First-principles data

We ran HSE06 on Ti2NiAl3 (P63/mmc, no. 194) and found that its average DOS within approximately ±0.4 eV of the Fermi level is 0.321 states/eV per atom, its spin polarization ratio near the Fermi energy is -17.52 % and its largest single-site spin moment (m_max) is 1.189 μB.

When Cd4Zn4SeO7 (R3m) (far pair) is calculated with MACE-MPA-0 (machine-learned potential), the defect–defect interaction energy (negative if attractive) is -0.928 eV.

When a neutral Zr vacancy (V_Zr) in Zr2TiC3 (I4/mmm, no. 139) (30-atom host supercell, chemical potentials taken from the elemental phases) is calculated with r2SCAN, the formation enthalpy is 9.4 eV.

When a neutral native Pt interstitial (Pt_i) in HfTa2Pt2S10 (P-1, no. 2) (cell size N_atoms = 30) is calculated with HSE12, the average DOS within approximately ±0.4 eV of the Fermi level is 0.217 states/eV per atom.

When MgRh2Zn3 (P21/m) is calculated with r2SCAN, the average DOS within approximately ±0.4 eV of the Fermi level is 0.366 states/eV per atom.

We ran r2SCAN on TaVSi (P-62m) and found that its average DOS within approximately ±0.4 eV of the Fermi level is 0.418 states/eV per atom, its spin polarization ratio near the Fermi energy is -23.76 % and its largest single-site spin moment (m_max) is 1.247 μB.

When BaSbAsP (C2) is calculated with MACE-MPA-0 (machine-learned potential), the Hill shear modulus is 14.95 GPa, the polycrystalline Young's modulus (Hill) is 38.71 GPa, the highest zone-center phonon frequency of the computed cell is 259.5 cm⁻¹, the enthalpy of mixing ΔH_mix from the C2/m end members BaSbAs2 and BaSbP2 is 14.58 meV atom⁻¹, the Voigt-Reuss-Hill Poisson ratio ν_VRH is 0.294 and the aggregate compressional wave velocity VP is 3.174 km/s.

We ran r2SCAN+rVV10 on substitutional In on the Pt site (In_Pt) (next to 5 Se and 1 Te) in Pt2Se3Te (C2/m, no. 12) (substituted fraction x = 1/12) and found that its unit-cell edge length a is 12.54 angstrom, its unit cell dimension b is 3.831 angstrom, its cell length c is 12.55 angstrom, its average distance from the impurity site to the 6 nearest atoms is 2.750 angstrom and its per-atom volume change ΔV/V0 is 2.637 %.